DFT results

otherwise hydrogen-covered (110) surface of silicon, reaction SiCl3* + H* → SiCl2* + HCl(g) (elimination from an adsorbed fragment; the group's Cl leaves with the other site's H, and its Si atom bonds to that site) at two bonded surface atoms (Ge-SiCl3 and Ge-H), A_cell = 1.25 nm² by transition-state theory on rev-vdW-DF2//r2SCAN+rVV10 (remark: not checked against measurements; the saddle may be that of another motion) => lg(k/s⁻¹) for passage through the transition state at 400 °C -2.9, lg(k/s⁻¹) for passage through the transition state at 600 °C 1.1, lg(k/s⁻¹) for passage through the transition state at 800 °C 3.6, lg(k/s⁻¹) for passage through the transition state at 1000 °C 5.3
hydrogen-passivated (2×1) reconstruction of the silicon (001) surface, outside the reaction site, reaction SiH2CH3* + H* → SiH2* + CH4(g) (elimination from an adsorbed fragment; the group's CH3 leaves with the other site's H) at neighbouring atoms of two dimers in one row (Si-SiH2CH3 and Si-H), in-plane supercell area 2.36 nm² by transition-state theory on RPBE//r2SCAN+rVV10 (remark: not checked against measurements) => log10[k(400 °C)/s⁻¹] -9.0, log10[k(600 °C)/s⁻¹] -4.1, log10[k(800 °C)/s⁻¹] -0.9, log10[k(1000 °C)/s⁻¹] 1.2
hydroxylated MgO(111), 13.1 bridging OH/nm², reaction O-H* + MgCp2 → O-Mg(C5H5)* + CpH (first ligand exchange), in-plane supercell area 0.91 nm² by transition-state theory on HSE06-D3(BJ)//r2SCAN+rVV10 (remark: r2SCAN+rVV10 missed its lab check on barriers; a higher saddle may lie on the way; crowded by its periodic images) => lg(k/s⁻¹), adsorbed state → TS, at 100 °C 0.9, lg(k/s⁻¹), adsorbed state → TS, at 200 °C 3.5, lg(k/s⁻¹), adsorbed state → TS, at 300 °C 5.1, lg(k/s⁻¹), adsorbed state → TS, at 400 °C 6.3
H-covered 4H-SiC(000-1) with bilayer steps, apart from the reacting sites, reaction PH3(g) → PH2* + H* (dissociative adsorption) at two neighbouring atoms of a step's edge (bare Si and bare Si), in-plane supercell area 2.62 nm² by transition-state theory on HSE06-D3(BJ)//r2SCAN+rVV10 (remark: r2SCAN+rVV10 missed its lab check on barriers; a barrierless path may exist; a spin crossing wasn't calculated) => lg(k/s⁻¹), adsorbed state → TS, at 1100 °C 12.4, lg(k/s⁻¹), adsorbed state → TS, at 1350 °C 12.5, lg(k/s⁻¹), adsorbed state → TS, at 1600 °C 12.6